Simulation summary

compound	space group	case	functional	remark	result
the aqueous equilibrium [TiF3(OH)(H2O)2] + HF ⇌ [TiF4(H2O)2] + H2O	-	-	ωB97M-V/C-PCM//B3LYP-D4 with no outer waters	not checked against measurements, and ωB97M-V/SMD's mean absolute error on binding constants is 8.1 log units	log10 of the equilibrium constant at 25 °C 6.5
unsupported (11-20) nanosheet of 10 cation layers taken from the wurtzite polymorph of ZnO (P6_3mc)	-	1 added O (peroxo) per side per 29 Å² cell	one-shot HSE06 on r2SCAN+rVV10 orbitals and geometries	not checked against measurements; the k-mesh can miss a band edge	ionisation energy (mean of both faces) 7.31 eV; electron affinity (mean of both faces) 4.86 eV; calculated band gap (counting any surface states) 2.5 eV
amorphous ternary oxide containing indium and gallium in a mole ratio of 2 to 1	-	O atom (bonded to 1 In and 2 Ga; 3.09 Å from the defect) at an O vacancy (charge 0; the missing O was bonded to 3 In and 1 Ga; nearest metals In at 1.7 Å, In at 2.0 Å, Ga at 2.2 Å, In at 2.7 Å and Ga at 3.3 Å)	LAK on r2SCAN geometries	such values missed their lab check; a learned potential made the glass; includes a lasting rearrangement of the glass	quadrupole coupling C_Q of ¹⁷O 3.87 MHz
titanium nitride	Fm-3m	free-standing (100) slab, 2.33 nm thick,, 11 monolayers	RPBE on rescaled r2SCAN geometries	this method missed its lab check on elements' work functions	work function 2.77 eV